Simulation summary

| Formula | Space group | Case | Theory | Remark | Result |
|---|---|---|---|---|---|
| vanadium diselenide | - | 2D sheet | WC | - | maximum local spin moment 0.924 μB |
| YTiCu2Pd4 | Pmm2 | - | PBEsol | - | enthalpy of formation -0.53 eV per atom |
| CrZrCN | No. 160 | - | LDA | not the ground state | density of electronic states g(E) within roughly 0.2 eV on either side of the Fermi level 0.575 states/eV per atom; avg. Fermi velocity vF 3.032 10⁵ m/s; degree of spin polarisation around EF 52.44 %; maximum local spin moment 2.300 μB |
| Co3Ni4Al7 | No. 6 | neutral Co vacancy (site 2 of 3), 28 atoms/cell | r2SCAN | - | average outward breathing displacement of the defect's nearest neighbours -0.065 Å; maximum change in position of a host atom 0.104 Å |
| CuCd2InS4 | No. 121 | (100) surface plane, 8.5 Å slab | PET-OMat-S (machine-learned potential) | - | specific surface energy 0.80 J m-2 |
| ordered Ga0.5Al0.5As0.875Sb0.125 | No. 8 | neutral As vacancy (site 7 of 7), 32 atoms/cell | LDA | - | calculated E_LUMO − E_HOMO 0.000 eV |
| fluorite-type PtIn2 | - | - | HSE06 | - | density of electronic states g(E) within roughly 0.4 eV on either side of the Fermi level 0.325 states/eV per atom |
| MgOsO4 | - | film with its surfaces parallel to the (010) planes, ~13 Å slab cut parallel to {110} of the tetragonal parent structure, with S occupying the outermost O sites | HSE06 | doubtful: the result may have an error that comes from the set-up or the analysis | maximum local spin moment 0.823 μB |